Calculations on a (010)-oriented surface of InAl₃As₃Sb in Cm, monoclinic (8.3 Å film) with r2SCAN+D3(BJ) (remark: doubtful: it includes the strain energy of another functional's geometry) yield a surface energy σ of 0.81 J/m².
Calculations on a Te dopant on a Cl site in PbCO₂Cl in C2/m, monoclinic (1 in 8) with GW (G₀W₀@HSE06) (remark: doubtful) yield a theoretical width of the largest electronic gap close to EF of 2.163 eV.
With GGA-PBEsol, we obtain for a (110)-oriented surface of half-Heusler GdPdBi (4.7 Å film) a net magnetic moment μ of 2.33 μB per atom.
Calculations on a Si dopant on a Sn site in In₇Sn₂ in P-31m, trigonal (1 in 6) with r²SCAN yield a DOS near EF (about ±0.4 eV) of 0.453 states/eV per atom.
Calculations on the (010) surface of HfNb2TiO8 in Cmm2 (10.1 Å film) with r2SCAN+D3(BJ) (remark: doubtful: the cells may differ in a second way, such as a distortion that only some of them made, so their differences needn't come from the stated change) yield a net magnetic moment μ of 0.11 μB per atom.
With HSE, we obtain for Ta₄GaTe₃SeS₄ in R3m, rhombohedral (remark: doubtful: the cell and its end members may not have kept one structure) a mixing energy relative to Ta₄GaTe₄S₄ and Ta₄GaSe₄S₄ in the F-43m structure of 5.325 meV per atom.
With HSE, we obtain for CaEuFe4Si4 in Cmmm a net magnetic moment μ of 1.82 μB per atom.
Calculations on the (100) surface of YFeIrSi2 in I-4m2 (8.0 Å film) with SevenNet-l3i5 (machine-learned potential) yield a surface energy σ of 1.72 J/m².
Calculations on a neutral Ga vacancy (site 2 of 3) in In3Ga3P2As4 in P3m1 (48-atom cell) with r2SCAN+D3(BJ)-ATM (remark: doubtful: the moment doesn't fit the electron count, so bands are partly filled on this k-mesh) yield a total spin moment per cell of 0.560 Bohr magnetons and a largest local spin magnetic moment μ_spin of 0.081 Bohr magnetons.
With SOGGA11, we obtain for MgZr9In2 in P4/mmm a DOS near EF (about ±0.4 eV) of 0.984 states/eV per atom.
Calculations on Hf₅In₃ in P4/mmm, tetragonal with r²SCAN yield a formation energy of -0.23 eV per atom.
Calculations on a (110)-oriented surface of PtCuAl in F-43m, cubic (8.2 Å film) with vdW-DF3-opt1 yield a theoretical energy band gap of 0.00 eV.
Calculations on Fr₃YLu₂S₆ in C2/m, monoclinic with PET-MAD-S 1.6+D3(BJ) (machine-learned potential) yield a polycrystalline shear wave velocity of 2.034 km/s and a Debye temperature from elastic wave velocities of 219.7 K.
Calculations on a (100)-oriented surface of BaCoTe₂O₈ in C2/m, monoclinic (8.5 Å film) with HISS yield a valence band maximum below the vacuum level of 7.59 eV.
Calculations on a (11-20)-oriented surface of CsCaSbBr₆ in P312, trigonal (7.3 Å film) with r²SCAN yield a surface energy σ of 0.15 J/m².
With HSE, we obtain for a neutral Ga vacancy (site 2 of 2) in Zr8Ga4CN3 in P-3m1 (48-atom cell, from the pure elements) (remark: doubtful: it includes the strain energy of another functional's geometry) an E_form of 3.02 eV.